Calculated properties

TiP-type hafnium phosphide by RPBE//rev-vdW-DF2 (remark: not checked against measurements) -> harmonic Gibbs free energy of formation at 200 °C from solid Hf and black phosphorus -1.255 eV atom⁻¹, harmonic Gibbs free energy of formation at 300 °C from solid Hf and black phosphorus -1.249 eV atom⁻¹, harmonic Gibbs free energy of formation at 400 °C from solid Hf and black phosphorus -1.244 eV atom⁻¹
alpha-quartz germanium dioxide (space group P3₁21), Ge-site Ru (RuGe) by HSE06 hybrid DFT -> shortest Ru–O bond length, q = +3 1.65 angstrom, off-center displacement of Ru (charge state +3) 0.06 angstrom, shortest Ru–O bond length, q = +2 1.64 angstrom, off-center displacement of Ru (charge state +2) 0.16 angstrom, shortest Ru–O bond length, q = +1 1.77 angstrom, off-center displacement of Ru (charge state +1) 0.26 angstrom
Si₀.₅Ge₀.₅(100)-(2×1) surface, each dimer atom capped by one H, etch step (*Si)2(*SiH)GeF + HF(g) → (*Si)(*SiH)GeF2 + *SiH (HF breaking the Ge-Si back bond), site with one Ge atom initially bonded to one F (1.76 Å) and three Si (2.40, 2.41, 2.45 Å), 1.22 nm² surface cell by r2SCAN+rVV10 (remark: not checked against measurements; one random arrangement of the alloy) -> adsorption energy before reaction (negative if bound) -0.56 eV, reaction energy referenced to the separated reactants -0.15 eV
the gas-phase dissociative electron attachment e⁻ + SnH(NMe2)2 → SnH(NMe2)⁻ + NMe2 by ωB97M-V//ωB97X-D3(BJ) (remark: not checked against measurements) -> 0 K thermochemical limit for the reaction 0.37 eV
alpha-alumina (space group R3̄c), interstitial Rh atom (Rhᵢ), total magnetic moment 2 μB for q = +1 and 1 μB for q = 0 by HSE06 hybrid DFT (remark: such values missed their lab check) -> E_rel (q = +1, from the q = 0 geometry) 2.27 eV, electron–phonon coupling strength (Huang–Rhys factor) in charge state +1, from the geometry of charge state 0 80, 1D effective phonon energy ħΩ, charge +1, +1/0 CCD 24 meV, E_rel (q = 0, from the q = +1 geometry) 1.95 eV, electron–phonon coupling strength (Huang–Rhys factor) in charge state 0, from the geometry of charge state +1 61, 1D effective phonon energy ħΩ, charge 0, +1/0 CCD 27 meV
Ga-substituted Al₀.₇₅Sc₀.₂₅N in the layered hexagonal phase, kept flat, with Ga at 8.33% cation-site occupancy, epitaxial constraint: wurtzite-phase (0001), biaxial strain -2%, single quasirandom configuration, Al₃₂Sc₁₂Ga₄N₄₈ by r2SCAN+rVV10 -> effective coordination number of Al 3.2, average bond length lav of Al 1.793 angstrom, effective coordination number of Ga 3.1, average bond length lav of Ga 1.814 angstrom, effective coordination number of Sc 4.0, average bond length lav of Sc 1.998 angstrom
gas-phase reaction NbCl4(hmds) → NbCl4 + hmds, hmds: bis(trimethylsilyl)amido by ωB97M(2)//PBE0-D3(BJ) (remark: not checked against measurements) -> BDE at 298 K 322.8 kJ/mol
low quartz (silica), Si-site Pd (PdSi) by DD-RSH-CAM -> no-phonon line energy for hole trapping by the defect in charge state -2 6.77 eV, relaxation energy for hole capture in charge state -2 1.47 eV, avg. phonon energy (h⁺ capture at q = -2) 90 meV, Huang–Rhys factor (lower bound) for hole capture in the -2 charge state 16.3, ΔEb (classical, nonradiative hole capture, q = -2) 4.77 eV, luminescence band maximum for radiative capture of a hole by the defect with charge -2 5.30 eV
a-InGaZnO (In:Ga:Zn = 1:1:2), O vacancy (charge +1; the missing O was bonded to 1 In and 2 Zn; nearest metals Zn at 1.9 Å, In at 2.0 Å, Zn at 2.4 Å, Zn at 2.8 Å and In at 3.4 Å) by LAK on r2SCAN geometries (remark: not checked against measurements; a learned potential made the glass; this form is never the stable one in HSE06) -> second-moment width √M2 of the full In, Ga and H ESR hyperfine envelope 275.5 mT, root-mean-square width of the entire electron spin resonance spectrum arising from indium, gallium and hydrogen hyperfine interactions (neglecting the nucleus that broadens it most) 15.4 mT, spin participation ratio (as a fraction of a cell of about 160 atoms) 0.058
bare Mo(110), reaction [C8H17S]* + Mo(CO)6 → [C8H17S]Mo(CO)5* + CO at a full inhibitor layer of 1-octanethiol (bound by OctSH → C8H17S* + ½ H2; 5.9 per nm²), 1.54 nm² cell, gas at 10 Pa by transition-state theory on r2SCAN+rVV10 (remark: not checked against measurements; a higher saddle may lie on the way; from a constrained structure, not a true saddle; other bonds change too; the top may be a constrained point on the way into the layer; with estimated vibrations) -> log10 of the net rate per site in s⁻¹ at 150 °C, ignoring competing reactions -36.7, log10 of the net rate per site in s⁻¹ at 250 °C, ignoring competing reactions -30.4, log10 of the net rate per site in s⁻¹ at 350 °C, ignoring competing reactions -26.1
elementary step cyclo[CH(O)CHCH₂CHCHCH]* + O* -> cyclo[CCH(O)CHCHCHCH₂]* + OH* on the Rh(211) surface by rev-vdW-DF2 (remark: not checked against measurements) -> reaction energy at infinite separation of the adsorbed species -0.44 eV
gaseous GeH(OH2), name: aquahydridogermanium by ωB97M-V//ωB97X-D3(BJ) (remark: not checked against measurements) -> adiabatic electron affinity (optimised anion fragmented but still loosely held together) 1.03 eV